Within r2SCAN+U, RhCrGeO6 (#102) is found to have a Cr root mean square displacement (1D RMSD) at 298 K of 0.051 Å, a Rh root mean square displacement (1D RMSD) at 298 K of 0.045 Å, a Ge root mean square displacement (1D RMSD) at 298 K of 0.053 Å and an O root mean square displacement (1D RMSD) at 298 K of 0.064 Å.